{"compound": "ZnIn₄Ga₅", "space_group": "#1", "system": "Ga-site Cd (site 1 of 5), 1-in-15 replacement", "method": "HSE06", "density of states within about 0.4 eV of the Fermi level [states/eV per atom]": 0.352}
{"compound": "IrPd₂Zn₅", "space_group": "#139", "method": "OFR2", "density of states within about 0.4 eV of the Fermi level [states/eV per atom]": 0.298}
{"compound": "Pt5Se7Te3", "space_group": "P1", "system": "P substituting for Te (site 3 of 3), 1 in 6", "method": "HSE06+D3(BJ)", "density of states within about 0.4 eV of the Fermi level [states/eV per atom]": 0.134}
{"compound": "Mg7Au", "space_group": "Fm-3m", "method": "OFR2", "remark": "doubtful", "density of states within about 0.4 eV of the Fermi level [states/eV per atom]": 0.481}
{"compound": "Ta5W2CN6", "space_group": "P3m1", "system": "O substituting for N (site 3 of 6), 4.17% O", "method": "HSEsol", "density of states within about 0.4 eV of the Fermi level [states/eV per atom]": 0.230}
{"compound": "ZnVAlO₄", "space_group": "#74", "method": "r2SCAN", "density of states within about 0.4 eV of the Fermi level [states/eV per atom]": 0.197, "spin polarisation near the Fermi level [%]": 100, "largest spin moment on one atom [μB]": 1.643}
{"compound": "CaCuSn", "space_group": "#157", "method": "PBEsol", "density of states within about 0.4 eV of the Fermi level [states/eV per atom]": 0.458}
{"compound": "Pd₅AuIn₃", "space_group": "#193", "method": "AM05", "density of states within about 0.4 eV of the Fermi level [states/eV per atom]": 0.362}
{"compound": "Y₄RhAl", "space_group": "#216", "method": "r2SCAN", "density of states within about 0.4 eV of the Fermi level [states/eV per atom]": 0.775}
{"compound": "Nb₂MoNi", "space_group": "#123", "system": "Nb-site Ta, 1-in-16 replacement", "method": "HSE06", "density of states within about 0.4 eV of the Fermi level [states/eV per atom]": 0.583}
{"compound": "Zr₂FeAl₃", "space_group": "#166", "system": "neutral Zr on the Fe site, 24-atom host supercell", "method": "r2SCAN", "remark": "doubtful", "density of states within about 0.4 eV of the Fermi level [states/eV per atom]": 0.704, "spin polarisation near the Fermi level [%]": 6.70, "net spin moment of the cell [μB]": 3.082}
{"compound": "Ti3FeS6", "space_group": "P-31c", "system": "neutral Fe vacancy, 40-atom cell", "method": "r2SCAN+rVV10", "density of states within about 0.4 eV of the Fermi level [states/eV per atom]": 0.429, "spin polarisation near the Fermi level [%]": -32.47, "net spin moment of the cell [μB]": 11.7, "largest spin moment on one atom [μB]": 3.468}
{"compound": "NpAu₂Si₂", "space_group": "#139", "method": "PBEsol+D3(BJ)-ATM", "density of states within about 0.4 eV of the Fermi level [states/eV per atom]": 1.491, "spin polarisation near the Fermi level [%]": 81.45, "largest spin moment on one atom [μB]": 3.661}
{"compound": "Mg₂RhAl₄Ge₂", "space_group": "#12", "system": "neutral interstitial Rh, 36-atom host supercell", "method": "mBEEF", "density of states within about 0.4 eV of the Fermi level [states/eV per atom]": 0.201}
{"compound": "WMoSn", "space_group": "I4/mmm", "method": "PBEsol", "density of states within about 0.4 eV of the Fermi level [states/eV per atom]": 0.404}
{"compound": "MnAu₁₂Ag₃", "space_group": "#123", "method": "OFR2", "remark": "doubtful", "density of states within about 0.4 eV of the Fermi level [states/eV per atom]": 0.341}
{"compound": "TiS", "space_group": "P-6m2", "method": "HSE06", "density of states within about 0.4 eV of the Fermi level [states/eV per atom]": 0.128}
{"compound": "Au₅InGe", "space_group": "#123", "method": "HSE06", "density of states within about 0.4 eV of the Fermi level [states/eV per atom]": 0.262}
{"compound": "La₂Fe₂GeSi", "space_group": "#99", "system": "Si-site Ga, 1-in-4 replacement", "method": "r2SCAN", "density of states within about 0.4 eV of the Fermi level [states/eV per atom]": 0.844}
{"compound": "TiSbSe4", "system": "neutral Se vacancy (next to 1 Sb and 2 Ti) in a sheet, 36-atom cell", "method": "HISS", "density of states within about 0.4 eV of the Fermi level [states/eV per atom]": 0.225}
{"compound": "Mg₃Y", "space_group": "#221", "system": "neutral Y on the Mg site, 32-atom host supercell", "method": "PBEsol", "density of states within about 0.4 eV of the Fermi level [states/eV per atom]": 0.833}
{"compound": "ordered Sn₀.₅Ge₀.₅", "space_group": "#194", "method": "AM05", "density of states within about 0.4 eV of the Fermi level [states/eV per atom]": 0.054}
{"compound": "HfTa₅C₆", "space_group": "#164", "method": "r2SCAN+SOC", "density of states within about 0.4 eV of the Fermi level [states/eV per atom]": 0.287}
{"compound": "Cu₇GaSi₂", "space_group": "#139", "system": "Ga-site Li, 1-in-5 replacement", "method": "r2SCAN", "density of states within about 0.4 eV of the Fermi level [states/eV per atom]": 0.284}